DFT results

1. Fe3Co3Si2 (No. 160): WC max. atomic spin moment m_s 2.675 Bohr magnetons
2. Gd2Zr3Ge3 (No. 38): PBE+U max. atomic spin moment m_s 6.980 Bohr magnetons
3. AgFeC2O6 (No. 148): LDA+U (remark: not the ground state) max. atomic spin moment m_s 4.228 Bohr magnetons
4. GdAlO3 (R-3c), +1% uniaxial strain along [1-100]: PBE max. atomic spin moment m_s 6.779 Bohr magnetons [measured: unstrained GdAlO3 (Pnma): ordered moment 6.1 μB (for Gd, below 0.83 of the Néel temperature, neutron diffraction)]